Simulation summary

Formula  Case  Method  Remark  Highest occupied level of the slab relative to the vacuum level before the reaction [eV]  Lowest unoccupied eigenvalue of the slab prior to the step (E_vac = 0) [eV]  Transition-state shift in the cell's outward dipole with respect to the surface before the reaction step [e Å]
α-cristobalite SiO₂(101) slab with 4.9 single Si–OH groups per square nanometer of surface  reaction In-O-H* + Ti(OMe)4 → In-O-Ti(OMe)3* + MeOH (next cycle's ligand exchange; following O-H* + InMe3 → O-InMe2* + CH4 and then O-InMe2* + H2O → O-InMe(OH)* + CH4 and then O-InMe(OH)* + H2O → O-In(OH)2* + CH4; the grafted In is bonded to one O and one OH of the surface), 1.63 nm² cell  r2SCAN+rVV10  the starting surface has a lower form  -7.62  -2.60  0.00